Computed values

Formula, Symmetry, Case, Method, Remark, Result
step Rh(CH2CHCH2)3* + H* → Rh(CH2CHCH2)2* + CH3CHCH2* on Rh(211) with a preadsorbed H coverage of 11.2 nm⁻², -, simulation cell of 1.78 nm² in the surface plane, harmonic transition-state theory on RPBE//rev-vdW-DF2, "a lower path, on which other bonds change too, may exist; the barrier may be too low, as DFT didn't follow the whole path; may be too fast, as any rise to the separated fragments isn't counted", "log10 of the forward rate constant in s⁻¹ (200 °C, per site at unit coverages) 6.8; log10 of the forward rate constant in s⁻¹ (300 °C, per site at unit coverages) 8.1; log10 of the forward rate constant in s⁻¹ (400 °C, per site at unit coverages) 9.1"
tungsten carbide, "P-6m2, hexagonal", "WC-type phase, stretched in the [10-11] direction under uniaxial stress conditions", DFT-r2SCAN, not checked against measurements, engineering tensile strain at the peak stress 12.5 %
"AlN(10-10), with one OH on each top Al and one H on each top N", -, "band of the N-H stretch of weakly hydrogen-bonded NH bonded to three Al (2 modes per cell) at the reacting site before the step O-H* + MoO2Cl2 → O-MoO2Cl* + HCl, 0.9 nm² cell", r2SCAN+rVV10, -, mean length of the stretching bonds 1.028 Å; Cartesian force constant between the bond's two atoms (along the bond) 36.9 eV/Å²; hydrogen-bond length from H to O 2.23 Å
ScAl, "Pm-3m, cubic", "free-standing [111] nanowire (d = 0.58 nm), 8 atoms per unit cell, composition Al4Sc4", DFT-r2SCAN, "partly reconstructed from the ideal cut; magnetic here, unlike the bulk, perhaps spuriously", largest atomic magnetic moment 0.61 μB; lowest atomic magnetic moment (negative if opposed to the largest) -0.01 μB; net sum of the atomic magnetic moments (per 8-atom cell) 1.88 μB
HZO, "Pc, monoclinic", "Y–La complex (YHf–LaZr), polar orthorhombic phase, Hf and Zr in alternate (001) planes, charge -1, spin 1/2, about C1 symmetry, nucleus: La with 8 O at 2.27 to 2.84 Å, part of the defect, 2.33 Å from the atom with the most spin", DD-PBE0 on HSE06 geometries, this charge is never the stable one, net spin on the atom (in its Voronoi cell) 0.031 electrons
"lone rhenium atom on a free-standing one-layer 1T-PtS2 membrane with two S vacancies, one in each face and as near each other as possible", -, relaxed adsorption geometry, r2SCAN+rVV10, -, Bader charge of Re 0.72 e; Hirshfeld moment of Re 2.87 μB; net spin moment 3 μB; shortest Re-Pt distance 2.48 Å
wurtzite BeO doped with 25% Zn on the cation sites, -, "no applied stress, one SQS realization with cell contents Be36Zn12O48, uniformly poled (one domain)", DFT-HSE06, not checked against measurements, "piezoelectric constant e33 0.52 C/m²; piezoelectric constant e31 -0.30 C/m²; piezoelectric constant e15 -0.15 C/m²; piezoelectric constant e31,f of a clamped film -0.45 C/m²"
Pt(001)/P4mm-PbTiO3(001)/Pt(001) junction in short circuit, -, "thickness 17 cation planes, PbO ends, fcc Pt electrodes strained to the ferroelectric, ideal sharp monodomain model, complete Ba replacement of the top interface's outermost cations, P pointing away from the top interface", LDA on r2SCAN+rVV10 geometries, not checked against measurements, shift of the top interface's electron barrier from the stoichiometric interface's 0.16 eV
hydroxylated w-ZnO(0001) with a bridging OH coverage of 5.6 nm⁻², -, "F atom (bonded to Mo, and to Zn of the surface) of intact adsorbed MoF6, at a coverage of 0.92/nm²", r2SCAN ΔSCF on r2SCAN+rVV10 geometries, "not checked against measurements; the slab has an unscreened polarization field; partly dissociated, with a bond stretched by over 18%; a bond of the surface opens", core-level F 1s binding-energy shift (relative to F bonded to Mo in gaseous MoF6) -5.92 eV; initial-state part of the F 1s shift (relative to F bonded to Mo in gaseous MoF6) -4.61 eV; final-state (screening) part of the F 1s shift (relative to F bonded to Mo in gaseous MoF6) -1.31 eV
SiH3Cl adsorbed on the Si-terminated CoSi2(111) surface pre-covered by 9.9 Cl nm⁻², -, simulation cell of 1.12 nm² in the surface plane, rev-vdW-DF2, the surface itself rearranges; the layer has a lower arrangement that the search missed; may include a further rebuilding of the surface, Si-H bond length within the adsorbate 1.49 Å; Si-Cl bond length within the adsorbate 2.07 Å
Ru atom inserted into amorphous SiBCN containing 8% H, -, "charge +1, Fermi level at the gap centre, ⟨lowest-energy site⟩ averaged over the simulation cells", DFT-r2SCAN, not checked against measurements; the glass is a bond-switching model; the guest binds to a flaw of the glass in some cells; the glass settled further in some cells; charge or spin leaves the guest in some cells, solution energy (against bulk Ru) 1.90 eV
"amorphous SiBCN (hydrogen content 8 at.%, cell composition Si28B24N54C8H10)", -, "reaction Si-C + CH3OH → Si-OCH3 + H-C of one molecule with one Si-C bond, site selected as typical, Si–C distance 1.81 Å, first shell of 2 N and 2 C for the attacked Si, 2 B and 2 Si for the leaving C, Si–C–neighbor angles 81°, 104°, 132°", transition-state theory on r2SCAN+rVV10, "not checked against measurements; the glass is a bond-switching model; other bonds change too; rough, as the saddle's unstable mode wasn't resolved; the attacked bond doesn't fully break; no tunnelling or back reaction", "log10 of the prefactor in s⁻¹ (including the zero-point term, 25 °C) 13.3; log10 of the prefactor in s⁻¹ (including the zero-point term, 400 °C) 12.4; log10 of the prefactor in s⁻¹ (including the zero-point term, 900 °C) 12.2"
one F atom on free-standing graphene with a six-atom hole (one ring) whose 6 rim atoms each carry one F, -, -, HSE06-D3(BJ) on r2SCAN+rVV10 geometries, "r2SCAN+rVV10 missed the one such barrier measured; changing places with one of the sheet's atoms may be far easier; changing places with one of the sheet's atoms is probably far easier; partly strain, at r2SCAN+rVV10's lattice constant", energy relative to the free atom (at the transition state for passing through) 0.65 eV; energy relative to ½ F2 (at the transition state for passing through) 1.41 eV; energy relative to an adatom on the pristine sheet (at the transition state for passing through) 1.89 eV
"clean NiSi(010) (Pnma setting, b the shortest axis)", -, "C atom (in CH3; bonded to 3 H, and to Si of the surface) of reacted Pt(MeCp)Me3 (split into C2H6Pt (on Ni and Si), C6H7 (on Ni and Si) and CH3 (on Si)), at a coverage of 0.89/nm²", PBEsol ΔSCF on r2SCAN+rVV10 geometries, "not checked against measurements; the thin slab distorts; the surface is metastable, as it has a lower form; other products may be lower", "core-level C 1s binding-energy shift (relative to C bonded to 3 H and Pt in gaseous Pt(MeCp)Me3, after adding the adsorbate-free surface's work function) -0.99 eV"
zinc-blende GaAs, F-43m, "Sn on Ga's site next to a vacancy of As, net spin 0 μB at charge 0 and 1 μB at charge -1", DD-r2SCAN + one-dimensional multiphonon theory with HSE06 coupling, "the same atoms are lower as another defect; such values missed their lab check badly, and real capture can be far faster", direct multiphonon capture cross-section at 300 K (electron capture at charge 0) 9.2e-16 cm²
amorphous indium gallium zinc oxide with an atomic ratio of In:Ga:Zn = 3:1:1, -, "O atom (bonded to 1 In and 2 Ga; 3.93 Å from the defect) at an O vacancy (charge +2; the missing O was bonded to 2 In and 1 Ga; nearest metals Ga at 2.1 Å, In at 2.2 Å, In at 2.3 Å, In at 3.1 Å and Zn at 3.4 Å)", HSE06 on r2SCAN geometries, such values missed their lab check; a learned potential made the glass, quadrupole coupling C_Q of ¹⁷O 4.89 MHz